Computed values

DD-PBE0 gives interstitial O in amorphous In-Ga-Zn oxide (In:Ga:Zn = 3:1:1) (remark: a learned potential made the glass; not checked against measurements; it may sooner change its charge at most sites; a lower hop is often missed) a standard deviation over sites of the lowest single-hop barrier (charge -2, the spare oxide ion moves on) of 0.37 eV and a standard deviation over sites of the lowest single-hop barrier (charge 0, the O-O bond passes to another pair of O) of 0.24 eV.
HSE06 gives Ga$_{In}$-N$_{O}$ in bixbyite indium sesquioxide (Ia$\bar{3}$, no. 206) (most stable configuration of each charge state) (remark: not checked against measurements) a V$_{rel}$ (q = -1, E$_F$ = VBM) of -4.8 Å3, a relaxation volume in charge state -1 with the Fermi level at the conduction band minimum of -10.8 Å3, a lower bound over defect orientations of the formation energy change per unit tensile biaxial strain in the (001) plane, charge -1, Fermi level at VBM of 50 meV/%, an upper bound over defect orientations of the formation energy change per unit tensile biaxial strain in the (001) plane, charge -1, Fermi level at VBM of 56 meV/%, a strain derivative of the defect formation energy for uniaxial stress along [110] (tensile strain positive), charge state -1, E$_F$ at the VBM, minimum over defect orientations of 7 meV/% and a strain coefficient of the formation energy (tension positive) for uniaxial loading along [110] with free lateral relaxation, most positive over orientations, charge -1, Fermi level at E$_V$ of 27 meV/%.